First-principles data

transition-state theory on r2SCAN+rVV10 predicts that tricarbonyl(trimethylenemethane)ruthenium adsorbed on a full inhibitor layer of butanal (bound by butanal + H* → C4H9O*; 3.0 per nm²), less one molecule per cell, on hydroxylated monoclinic ZrO2(-111), with 4.5 bridging OH per nm² (1.33 nm² cell) (remark: not checked against measurements; with estimated vibrations) has an activation energy of non-dissociative desorption at 250 °C (Arrhenius) of 0.93 eV, a log10 of the prefactor of molecular desorption in s⁻¹ at 250 °C of 18.3, a log10 k_des (k_des in s⁻¹) for desorption of the intact molecule at 150 °C of 7.2, a log10 k_des (k_des in s⁻¹) for desorption of the intact molecule at 250 °C of 9.3 and a log10 k_des (k_des in s⁻¹) for desorption of the intact molecule at 350 °C of 10.8.
transition-state theory on HSE06-D3(BJ)//r2SCAN+rVV10 predicts that H2 adsorbed on amorphous TiO2 with 4.1 OH per nm², carrying the product of O-H* + MoCl5 → O-MoCl4* + HCl (1.46 nm² cell) (remark: not checked against measurements; one patch of a glass that a learned potential made) has an activation energy of non-dissociative desorption at 250 °C (Arrhenius) of 0.02 eV, a log10 k_des (k_des in s⁻¹) for desorption of the intact molecule at 150 °C of 12.9, a log10 k_des (k_des in s⁻¹) for desorption of the intact molecule at 250 °C of 13.0, a log10 k_des (k_des in s⁻¹) for desorption of the intact molecule at 350 °C of 13.0 and a log10 k_des (k_des in s⁻¹) for desorption of the intact molecule at 450 °C of 13.0.
transition-state theory on r2SCAN+rVV10 predicts that tricarbonyl(cycloheptatriene)molybdenum adsorbed on a full inhibitor layer of acetylacetone (enol) (bound by Hacac + NH2* → C5H7O2* + NH3; 3.4 per nm²) on amorphous Si3N4 with 4.3 NH2 and 4.3 NH per nm² (1.16 nm² cell) (remark: not checked against measurements; one patch of a glass that a learned potential made; the slab has a lower form; with estimated vibrations) has an activation energy of non-dissociative desorption at 250 °C (Arrhenius) of 0.54 eV, a log10 of the prefactor of molecular desorption in s⁻¹ at 250 °C of 17.9, a log10 k_des (k_des in s⁻¹) for desorption of the intact molecule at 150 °C of 11.5 and a log10 k_des (k_des in s⁻¹) for desorption of the intact molecule at 250 °C of 12.7.
transition-state theory on r2SCAN+rVV10 predicts that bis(cyclopentadienyl)ruthenium adsorbed on a full inhibitor layer of butylphosphonic acid (bound by BuPO3H2 → PC4H10O3* + ½ H2; 5.7 per nm²) on clean ruthenium (0001) surface (1.57 nm² cell) (remark: not checked against measurements; the reference layer relaxed to a lower form; with estimated vibrations) has an activation energy of non-dissociative desorption at 250 °C (Arrhenius) of 0.56 eV, a log10 of the prefactor of molecular desorption in s⁻¹ at 250 °C of 16.3, a log10 k_des (k_des in s⁻¹) for desorption of the intact molecule at 150 °C of 9.6, a log10 k_des (k_des in s⁻¹) for desorption of the intact molecule at 250 °C of 10.9 and a log10 k_des (k_des in s⁻¹) for desorption of the intact molecule at 350 °C of 11.8.
transition-state theory on rev-vdW-DF2//r2SCAN+rVV10 predicts that MoF6 adsorbed on wurtzite-structure (B4) CoO(0001) with 5.7 bridging OH per nm², standing in for the native oxide of cobalt (1.40 nm² cell) (remark: not checked against measurements; includes a rearrangement of the surface; this method nearly closes the oxide's gap) has an activation energy of non-dissociative desorption at 250 °C (Arrhenius) of 2.53 eV, a log10 k_des (k_des in s⁻¹) for desorption of the intact molecule at 150 °C of -13.0, a log10 k_des (k_des in s⁻¹) for desorption of the intact molecule at 250 °C of -7.2, a log10 k_des (k_des in s⁻¹) for desorption of the intact molecule at 350 °C of -3.3 and a log10 k_des (k_des in s⁻¹) for desorption of the intact molecule at 450 °C of -0.5.
transition-state theory on optB88-vdW//r2SCAN+rVV10 gives tetrakis(dimethylamido)hafnium adsorbed on a full inhibitor layer of butanethiol (bound by BuSH + OH* → C4H9S* + H2O; 4.1 per nm²), less one molecule per cell, on model native oxide of Mo: a-MoO3, 4.1 OH nm⁻² (1.46 nm² cell) (remark: not checked against measurements; one patch of a glass that a learned potential made; with estimated vibrations) an activation energy of non-dissociative desorption at 250 °C (Arrhenius) of 1.23 eV, a log10 k_des (k_des in s⁻¹) for desorption of the intact molecule at 150 °C of 4.4, a log10 k_des (k_des in s⁻¹) for desorption of the intact molecule at 250 °C of 7.2 and a log10 k_des (k_des in s⁻¹) for desorption of the intact molecule at 350 °C of 9.1.
transition-state theory on optB88-vdW//r2SCAN+rVV10 gives GaCl3 adsorbed on a full inhibitor layer of aniline (bound by aniline → C6H6N* + ½ H2; 2.6 per nm²) on clean molybdenum (110) surface (1.54 nm² cell) (remark: not checked against measurements; with estimated vibrations) an activation energy of non-dissociative desorption at 250 °C (Arrhenius) of 1.36 eV, a log10 k_des (k_des in s⁻¹) for desorption of the intact molecule at 150 °C of 1.0, a log10 k_des (k_des in s⁻¹) for desorption of the intact molecule at 250 °C of 4.1 and a log10 k_des (k_des in s⁻¹) for desorption of the intact molecule at 350 °C of 6.2.
transition-state theory on rev-vdW-DF2//r2SCAN+rVV10 gives tetrakis(tert-butoxo)hafnium adsorbed on clean TiSi2(001) with the C54 structure (1.57 nm² cell) (remark: not checked against measurements; the slab has a lower form) an activation energy of non-dissociative desorption at 250 °C (Arrhenius) of 3.15 eV, a log10 k_des (k_des in s⁻¹) for desorption of the intact molecule at 150 °C of -13.0, a log10 k_des (k_des in s⁻¹) for desorption of the intact molecule at 250 °C of -5.8, a log10 k_des (k_des in s⁻¹) for desorption of the intact molecule at 350 °C of -1.0 and a log10 k_des (k_des in s⁻¹) for desorption of the intact molecule at 450 °C of 2.5.
transition-state theory on rev-vdW-DF2//r2SCAN+rVV10 gives 1-octanethiol adsorbed on a-SiO2 with an OH site density of 4.1 sites/nm² (2.90 nm² cell) (remark: not checked against measurements; one patch of a glass that a learned potential made; the slab has a lower form) an activation energy of non-dissociative desorption at 250 °C (Arrhenius) of 0.88 eV, a log10 k_des (k_des in s⁻¹) for desorption of the intact molecule at 150 °C of 7.9, a log10 k_des (k_des in s⁻¹) for desorption of the intact molecule at 250 °C of 9.9, a log10 k_des (k_des in s⁻¹) for desorption of the intact molecule at 350 °C of 11.3 and a log10 k_des (k_des in s⁻¹) for desorption of the intact molecule at 450 °C of 12.2.
transition-state theory on r2SCAN+rVV10 predicts that tetrakis(dimethylamido)hafnium adsorbed on a full inhibitor layer of (dimethylamino)trimethylsilane (bound by SiMe3(NMe2) → SiC5H14N* + ½ H2; 1.8 per nm²), less one molecule per cell, on clean platinum (111) surface (1.67 nm² cell) (remark: not checked against measurements; with estimated vibrations) has an activation energy of non-dissociative desorption at 250 °C (Arrhenius) of 3.44 eV, a log10 of the prefactor of molecular desorption in s⁻¹ at 250 °C of 23.0, a log10 k_des (k_des in s⁻¹) for desorption of the intact molecule at 150 °C of -18.0, a log10 k_des (k_des in s⁻¹) for desorption of the intact molecule at 250 °C of -10.1 and a log10 k_des (k_des in s⁻¹) for desorption of the intact molecule at 350 °C of -4.8.
transition-state theory on r2SCAN+rVV10 gives tricarbonyl(trimethylenemethane)ruthenium adsorbed on a full inhibitor layer of pyridine (bound by pyridine → C5H4N* + ½ H2; 4.7 per nm²), less one molecule per cell, on clean tungsten (110) surface (1.48 nm² cell) (remark: not checked against measurements; with estimated vibrations) an activation energy of non-dissociative desorption at 250 °C (Arrhenius) of 0.73 eV, a log10 of the prefactor of molecular desorption in s⁻¹ at 250 °C of 17.6, a log10 k_des (k_des in s⁻¹) for desorption of the intact molecule at 150 °C of 8.8, a log10 k_des (k_des in s⁻¹) for desorption of the intact molecule at 250 °C of 10.5 and a log10 k_des (k_des in s⁻¹) for desorption of the intact molecule at 350 °C of 11.6.
transition-state theory on rev-vdW-DF2//r2SCAN+rVV10 predicts that MoCl5 adsorbed on a full inhibitor layer of butanoic acid (bound by nPrCOOH + OH* → C4H7O2* + H2O; 4.5 per nm²), less one molecule per cell, on a-Al2O3 with an OH site density of 7.2 sites/nm² (1.11 nm² cell) (remark: not checked against measurements; one patch of a glass that a learned potential made; the reference layer relaxed to a lower form; the slab has a lower form; with estimated vibrations) has an activation energy of non-dissociative desorption at 400 °C (Arrhenius) of 1.20 eV, a log10 k_des (k_des in s⁻¹) for desorption of the intact molecule at 250 °C of 5.6, a log10 k_des (k_des in s⁻¹) for desorption of the intact molecule at 400 °C of 8.2 and a log10 k_des (k_des in s⁻¹) for desorption of the intact molecule at 550 °C of 9.8.
transition-state theory on r2SCAN+rVV10 gives tetrakis(dimethylamido)hafnium adsorbed on a full inhibitor layer of benzenethiol (bound by PhSH + OH* → C6H5S* + H2O; 4.2 per nm²), less one molecule per cell, on a-HfO2 with an OH site density of 6.7 sites/nm² (1.19 nm² cell) (remark: not checked against measurements; one patch of a glass that a learned potential made; with estimated vibrations) an activation energy of non-dissociative desorption at 250 °C (Arrhenius) of 0.77 eV, a log10 of the prefactor of molecular desorption in s⁻¹ at 250 °C of 19.1, a log10 k_des (k_des in s⁻¹) for desorption of the intact molecule at 150 °C of 9.8, a log10 k_des (k_des in s⁻¹) for desorption of the intact molecule at 250 °C of 11.6 and a log10 k_des (k_des in s⁻¹) for desorption of the intact molecule at 350 °C of 12.8.
transition-state theory on optB88-vdW//r2SCAN+rVV10 gives tetrakis(dimethylamido)hafnium adsorbed on a full inhibitor layer of acetic acid (bound by AcOH + OH* → C2H3O2* + H2O; 3.9 per nm²), less one molecule per cell, on a-Ta2O5 with an OH site density of 4.7 sites/nm² (1.27 nm² cell) (remark: not checked against measurements; one patch of a glass that a learned potential made; the slab has a lower form; with estimated vibrations) an activation energy of non-dissociative desorption at 250 °C (Arrhenius) of 1.44 eV, a log10 k_des (k_des in s⁻¹) for desorption of the intact molecule at 150 °C of 6.6, a log10 k_des (k_des in s⁻¹) for desorption of the intact molecule at 250 °C of 9.8 and a log10 k_des (k_des in s⁻¹) for desorption of the intact molecule at 350 °C of 12.1.
transition-state theory on optB88-vdW//r2SCAN+rVV10 predicts that butanethiol adsorbed on hydroxylated rutile SnO2(110), with 4.7 terminal OH and 4.7 bridging OH per nm² (1.29 nm² cell) (remark: not checked against measurements; sensitive to the slab's thickness) has an activation energy of non-dissociative desorption at 250 °C (Arrhenius) of 0.69 eV, a log10 k_des (k_des in s⁻¹) for desorption of the intact molecule at 150 °C of 8.9, a log10 k_des (k_des in s⁻¹) for desorption of the intact molecule at 250 °C of 10.5, a log10 k_des (k_des in s⁻¹) for desorption of the intact molecule at 350 °C of 11.6 and a log10 k_des (k_des in s⁻¹) for desorption of the intact molecule at 450 °C of 12.3.
transition-state theory on optB88-vdW//r2SCAN+rVV10 gives RuO4 adsorbed on a full inhibitor layer of iodoethane (bound by EtI → C2H5* + I*; 2.7 per nm²), less one molecule per cell, on clean copper (111) surface (1.48 nm² cell) (remark: not checked against measurements; with estimated vibrations) an activation energy of non-dissociative desorption at 250 °C (Arrhenius) of 2.88 eV, a log10 k_des (k_des in s⁻¹) for desorption of the intact molecule at 150 °C of -17.3, a log10 k_des (k_des in s⁻¹) for desorption of the intact molecule at 250 °C of -10.8 and a log10 k_des (k_des in s⁻¹) for desorption of the intact molecule at 350 °C of -6.3.
transition-state theory on optB88-vdW//r2SCAN+rVV10 predicts that benzaldehyde adsorbed on pristine TiN(100) (1.16 nm² cell) (remark: not checked against measurements) has an activation energy of non-dissociative desorption at 250 °C (Arrhenius) of 2.02 eV, a log10 k_des (k_des in s⁻¹) for desorption of the intact molecule at 150 °C of -4.9, a log10 k_des (k_des in s⁻¹) for desorption of the intact molecule at 250 °C of -0.3, a log10 k_des (k_des in s⁻¹) for desorption of the intact molecule at 350 °C of 2.8 and a log10 k_des (k_des in s⁻¹) for desorption of the intact molecule at 450 °C of 5.0.